First-principles data

Q: What does LDA give for V₆CrGe [Pm3̄] (remark: doubtful: it includes the strain energy of another functional's geometry)?
A: The ΔH_f is -0.2 eV atom⁻¹.

Task: estimate the GAM result for β-TiPt.
Answer: N(E) within ~0.2 eV of E_F 1.472 states/eV per atom and average electron speed at the Fermi level 3.888 10⁵ m/s